Calculated properties

When the gas-phase reaction AsMe3 + HF → AsMe2F + CH4 is calculated with transition-state theory on ωB97M-V//PBE0-D3(BJ) (remark: not checked against measurements; the barrier from the reactants' complex may be much higher), the log10 k_eff (s⁻¹) per molecule at 100 Pa co-reactant pressure and 200 °C is -18.3, the log10 k_eff (s⁻¹) per molecule at 100 Pa co-reactant pressure and 300 °C is -14.5 and the log10 k_eff (s⁻¹) per molecule at 100 Pa co-reactant pressure and 400 °C is -11.8.

When CHCHCHCHCH adsorbed on Si-terminated CoSi2(111) is calculated with RPBE//rev-vdW-DF2 (remark: the same calculation in rev-vdW-DF2 missed its lab check), the ΔE_form (ref. CH4(g) and H2(g)) is 6.99 eV.

When substitutional Te on the As site at the (111) intrinsic stacking fault in cubic InAs (F-43m) (charge +1) is calculated with HSE06 on r2SCAN geometries (VASP) (remark: not checked against measurements; uncertain by about 0.005 eV from the potential step across the fault), the dopant segregation energy at the site closest to the fault plane, taken from the side of the polar fault with the lower dopant energy, negative values meaning segregation is favored is 0.000 eV and the minimum segregation energy over sites near the planar fault, for the side of the polar fault on which the defect has the lower energy, negative if bound to the fault is -0.009 eV.

When the reaction BN* → B* + N* on Si-terminated tetragonal WSi2(112) is calculated with harmonic transition-state theory on optB88-vdW//rev-vdW-DF2 (remark: the same calculation in rev-vdW-DF2 missed its lab check on barriers; an adsorbed atom has sunk below the surface; the surface itself rearranges), the log10(k_rev/s⁻¹) at 300 °C, per site at unit coverages is 1.5.

We ran transition-state theory on optB88-vdW//r2SCAN+rVV10 on the reaction MoCl5 → MoCl4* + Cl* at a full inhibitor layer of 3-hexyne (bound by hexyne → C6H9* + ½ H2; 3.3 per nm²), less one molecule per cell, on Mo(110) (clean surface) (1.54 nm² cell, gas at 10 Pa) (remark: not checked against measurements; an unconfirmed saddle; other bonds change too; with estimated vibrations) and found that its decadic logarithm of the reverse reaction rate constant, k in s⁻¹, at 400 °C is 7.5.

We ran DD-PBE0 + transition-state theory with r2SCAN prefactors on missing oxygen atom in amorphous In-Ga-Zn oxide with In, Ga and Zn in the atomic ratio 4:1:1 (174-atom sample no. 1) (remark: a learned potential made the glass; not checked against measurements; the highest saddle's energy is only estimated) and found that its E_a of defect diffusion in charge state +2, 100–400 °C is 1.44 eV and its log₁₀(D₀ / cm² s⁻¹) for charge state +2, 100–400 °C is -1.1.

When cubic CoN (F-43m) is calculated with r2SCAN+rVV10//rev-vdW-DF2 (remark: not checked against measurements; has imaginary modes), the Δ_fH at T = 298 K, harmonic, referenced to Co(s) + N2(g) at p(N2) = 1 bar is 0.068 eV atom⁻¹.

We ran r²SCAN on Ge on Ga's site with added H near the interface of amorphous Al2O3 on amorphous InGa3Zn2O8 (2.1 Å into the amorphous InGa3Zn2O8 from interface 1) (remark: one site in one model; includes a wider rearrangement of the stack; not checked against measurements) and found that its E_bind (> 0 if bound) relative to interstitial H 5.5 Å into amorphous InGa3Zn2O8, E_F at VBM (a-InGa3Zn2O8) is -0.29 eV, its binding energy versus interstitial H 5.5 Å into amorphous InGa3Zn2O8, positive if bound, E_F at the center of the a-InGa3Zn2O8 band gap is -0.29 eV and its hydrogen binding energy with respect to interstitial H 5.5 Å into amorphous InGa3Zn2O8 (positive = bound), Fermi level at the conduction-band minimum of amorphous InGa3Zn2O8 is -0.29 eV.